First-principles data

According to r²SCAN, C15 CaPt<sub>2</sub> has a formation energy of -1.02 eV/atom.

According to r²SCAN, Cu<sub>16</sub>Zn<sub>8</sub>Sn<sub>7</sub>MoS<sub>32</sub> [No. 82] has a formation energy of -0.57 eV/atom.

According to r²SCAN, Ta<sub>7</sub>Nb<sub>5</sub> [No. 65] has a formation energy of 0.00 eV/atom.

At the r²SCAN level, Ti<sub>4</sub>CN<sub>2</sub> [No. 63] shows a formation energy of -1.43 eV/atom.

At the r2SCAN+rVV10 level, dysprosium(III) sulfide [No. 62] shows a formation energy of -2.44 eV/atom.

At the r²SCAN level, FeCo<sub>2</sub>B [No. 62] shows a formation energy of -0.18 eV/atom.

According to r2SCAN+rVV10, Y<sub>9</sub>In<sub>3</sub>N<sub>2</sub> [No. 164] has a formation energy of -0.94 eV/atom.

According to GGA-PBEsol, Co<sub>4</sub>AlGe<sub>3</sub> [No. 146] has a formation energy of -0.36 eV/atom.

At the r2SCAN+rVV10 level, Pt<sub>3</sub>TlAs [No. 99] shows a formation energy of -0.28 eV/atom.

At the r²SCAN level, beta-zirconium oxyphosphate shows a formation energy of -3.09 eV/atom.

At the r2SCAN+rVV10 level, V-phase Sc<sub>2</sub>AlSi<sub>2</sub> shows a formation energy of -0.76 eV/atom.

At the r²SCAN level, Mg<sub>4</sub>Sn<sub>2</sub>N [No. 141] shows a formation energy of -0.34 eV/atom.

At the HSE level, Cd<sub>4</sub>ZnO<sub>5</sub> [No. 160] shows a formation energy of -1.07 eV/atom.

At the r²SCAN level, ZnTa<sub>2</sub>N<sub>4</sub> [No. 227] shows a formation energy of -0.99 eV/atom.

At the r²SCAN level, NdTa<sub>2</sub>N<sub>4</sub> [No. 62] shows a formation energy of -1.42 eV/atom.

According to r²SCAN, La3AgSnS7 [P63] has a formation energy of -1.76 eV/atom.

According to r²SCAN, Lu<sub>16</sub>Bi<sub>15</sub>IrO<sub>48</sub> [No. 146] has a formation energy of -2.49 eV/atom.

According to HSE, CsBi<sub>5</sub>S<sub>8</sub> [No. 12] has a formation energy of -0.49 eV/atom.

According to optB88-vdW, Bi<sub>2</sub>GeTe<sub>4</sub> [No. 166] has a formation energy of -0.19 eV/atom. Experiment gives Bi2GeTe4 (R-3m) a formation enthalpy of -114 kJ/mol.

At the r²SCAN level, Fe<sub>3</sub>CoAl [No. 8] shows a formation energy of -0.19 eV/atom.

According to r²SCAN, Pd3Se4 [Fd-3m] has a formation energy of -0.33 eV/atom.

At the r²SCAN level, Cd<sub>2</sub>SnGeP<sub>4</sub> [No. 82] shows a formation energy of -0.17 eV/atom.

According to r²SCAN, Ti<sub>3</sub>Ir<sub>3</sub>Al<sub>2</sub> [No. 160] has a formation energy of -0.96 eV/atom.

At the r2SCAN+rVV10 level, CoZr<sub>6</sub>Cl<sub>15</sub> [No. 229] shows a formation energy of -2.05 eV/atom.